DFT results

1. initially clean bixbyite In2O3(111) after adsorption of 0.6 HF/nm², periodic surface cell, 1.78 nm² in area: r²SCAN+rVV10 mean Bader charge before modification of surface O bonded to 1 H of the added atoms -1.24 e, mean Bader charge of surface O bonded to 1 added H, after modification -1.25 e, starting mean length of the surviving O–In back bonds at surface O to which 1 added H will be bonded 2.138 Å, mean d(O–In) of intact back bonds, post-modification, surface O with 1 added H 2.316 Å
2. cleavage of chlorine from surface-bound AlH(CH3)2Cl, with AlH(CH3)2 and Cl both staying adsorbed, on Al3Ta(110) terminated by aluminum: RPBE//rev-vdW-DF2 forward barrier Ea,fwd, referenced to the adsorbed reactant 0.75 eV
3. 2H-WS2 (P63/mmc), K on W's site: r²SCAN+rVV10 (remark: this charge state isn't settled) Bader charge on K for defect charge state q = -1 0.63 e, Bader charge on K for defect charge state q = -3 0.60 e
4. diamond cubic Si, Mn in an interstitial position, charge 0, spin 3/2, about C3v symmetry, nucleus: Si with 4 Si at 2.34 to 2.42 Å and 1 Mn at 2.43 Å, 2.43 Å from the atom with the most spin, mean of 3 alike: r²SCAN on HSE06 geometries Voronoi spin population of the atom 0.050 electrons
5. clean Ru(0001), surface Ru atom (bonded to 9 Ru, and to C of the adsorbate; level with the adsorbate-free surface's top heavy atom; one of 4 alike) beside reacted Cr(CO)6 (split into C4CrO4 (on Ru) and 2 × CO (on Ru)), adsorbed at an areal density of 0.99/nm²: RPBE ΔSCF on r²SCAN+rVV10 geometries (remark: its lab check passed, but had no case like this; other products may be lower) Ru 3d5/2 XPS peak position on a Fermi-referenced binding-energy scale calibrated with one measured line 279.62 eV, ruthenium 3d5/2 core-electron binding energy shift (ΔCEBE) from the same level in the substrate -0.38 eV
6. amorphous Ga2O3, O atom (bonded to 3 Ga at 1.83 to 1.91 Å), undefected host, quenched structure no. 4: HSE06 on r²SCAN geometries (remark: such values missed their lab check; a learned potential made the glass) ¹⁷O quadrupole coupling constant (C_Q) 5.39 MHz
7. CH3CH(CH3)O ligand detachment from Ti(CH3CH(CH3)O)(NH3)* to give Ti(NH3)* and CH3CH(CH3)O* on the N/Ti termination of TiN(100): r²SCAN+rVV10//rev-vdW-DF2 (remark: the same calculation in rev-vdW-DF2 missed its lab check; the top lies below the separated reactants or products) forward barrier Ea,fwd, referenced to the adsorbed reactant 1.11 eV
8. amorphous indium-zinc oxide (1:1 In:Zn), O atom (bonded to 2 In and 1 Zn; to 2 In and 2 Zn without the defect; 2.67 Å from the defect) at an O vacancy holding one H (charge +1; as H on metal; the missing O was bonded to 1 In and 3 Zn; nearest metals Zn at 1.9 Å, In at 1.9 Å, Zn at 2.1 Å, Zn at 2.6 Å and Zn at 3.3 Å): r²SCAN (remark: not checked against measurements; a learned potential made the glass; without the cell's charged background, about 0.2 eV higher per unit of positive charge; with the core hole its sign may differ) initial-state O 1s core-level binding energy shift relative to the O average in the defect-free film -0.32 eV, ΔEB(O 1s, initial state) with respect to the same site in the defect-free cell -0.32 eV
9. hydroxylated (0001) surface of α-Al2O3 with a bridging OH density of 15.3 nm⁻², C atom (in a molecule with no bond to the surface; bonded to H and 2 C) of intact adsorbed acetylacetone (enol), adsorbed at an areal density of 0.73/nm²: r²SCAN ΔSCF on r²SCAN+rVV10 geometries C 1s binding energy (referenced to the vacuum level of the adsorbate-free surface, calibrated to one measured line) 289.34 eV
10. a-InGaZnO (In:Ga:Zn = 5:1:6), In atom (neighbours O at 2.11, 2.13, 2.15 and 2.25 Å; H at 1.85 Å; nearest metal Ga at 3.20 Å; 1.65 Å from the defect) at an O vacancy holding one H (charge -1; as H on metal; the missing O was bonded to 4 In; nearest metals In at 1.7 Å, In at 2.2 Å, In at 2.3 Å, In at 2.6 Å and In at 3.7 Å): HSE06 ΔSCF on r²SCAN geometries (remark: not checked against measurements; a learned potential made the glass; it may ionize in a larger cell; metals trap two of the electrons, and in HSE06 such forms are almost never as stable as charge +1; without the cell's charged background, about 0.2 eV higher per unit of positive charge) In 3d chemical shift in binding energy, referenced to the average of all In sites in the defect-free film 0.09 eV
11. freestanding HfO2 membrane with (110) faces and 10 cation layers, derived from the polar oIII polymorph (Pca2_1), polar axis: c, adsorbates: none: r²SCAN+rVV10 (remark: not checked against measurements) specific surface energy (mean of both faces) 2.08 J/m², energy with respect to the bulk monoclinic (P21/c) phase 517.9 meV per cation, total energy of the corresponding bulk phase relative to the bulk m-phase (P21/c) 44.8 meV per cation, unsigned vacuum potential jump ΔV_vac between opposite faces 0.01 eV
12. N on O's site in amorphous In-Ga oxide (In:Ga = 2:1), at an O site originally bonded to Ga at 1.83 Å, In at 2.03 Å, In at 2.11 Å: HSE06 (relaxed in HSE06) (remark: a learned potential made the glass; not checked against measurements, and a related check on crystals missed; one site in one model) defect correlation energy U_eff 0.04 eV
13. P21/c ZrO2 with 12.5% of the cations replaced by La, charge-balanced by O vacancies at 3.12% site concentration, zero stress, one Zr28La4O62 special quasirandom structure (SQS): r²SCAN+rVV10 lattice parameter β of the monoclinic cell 98.3 deg, cell volume normalised by the number of cation sites 36.39 Å³
14. stack of α-In2Se3-type In2S3 (fourfold side up), α-In2Se3-type In2S3 (fourfold side down) and α-In2Se3-type In2S3 (fourfold side up) (bottom to top) in AcBbA BcCaB CbAaC stacking, stacking notation starts at the bottom, capitals mark anions: optB86b-vdW (remark: not checked against measurements) VBM relative to the vacuum level above -5.607 eV, conduction-band minimum (CBM) measured from the upper-surface vacuum level -4.788 eV
15. rhombohedral AlLaO3 (R-3c), Al-site Si: DD-RSH-CAM + a hydrogenic model with r²SCAN's band mass (remark: r2SCAN misplaces the host's 4f levels; the host's gap may be too wide; this method missed its lab check) (+/0) thermodynamic transition level above the valence band edge 6.37 eV, (+/0) thermodynamic transition level below the conduction band edge 0.01 eV
16. an adlayer of atomic H on Mo(110), 1.12 nm² cell: rev-vdW-DF2 integral formation energy per adsorbate at 15.2 nm⁻², referred to gaseous H2 -0.66 eV, integral formation energy per adsorbate at 16.9 nm⁻², referred to gaseous H2 -0.60 eV